Calculated properties

- SnGeO4 (P21/c), (001) surface, 10.2 Å film: DFT-HSE06 electron affinity 5.99 eV
- B1 PbTe (110) surface, 9.1 Å film: r²SCAN+rVV10 (remark: doubtful: it includes the strain energy of another functional's geometry) surface energy 0.42 J/m²
- Al2NP (P-4m2), (100) surface, 16.0 Å film: rSCAN calculated band gap 1.00 eV
- monoclinic In6TeSe2S3 (Cm, monoclinic), two-dimensional structure, 1 layer: PBE+D3(BJ) cleavage energy 0.30 J/m²
- GeSn2N4 (Pm): SevenNet-l3i5+D3(BJ) (machine-learned potential) energy of formation 0.09 eV per atom
- tetragonal SrRu2As2 (I4/mmm, tetragonal): PET-OMat-S (machine-learned potential) energy of formation -0.64 eV per atom
- tetragonal Na5NiSO2 (P4/mmm, tetragonal), neutral interstitial nitrogen atom, 36-atom cell: DFT-PBEsol net spin moment of the cell 6.098 μB, largest spin moment on one atom 1.057 μB
- rhombohedral ordered GaP0.4As0.6 (11-20) surface (R3m, rhombohedral), 6.0 Å film: DFT-PBE mean distance to the nearest neighbour 2.420 Å, distance between the film's outermost nuclei 4.573 Å, shortest distance between two atoms 2.345 Å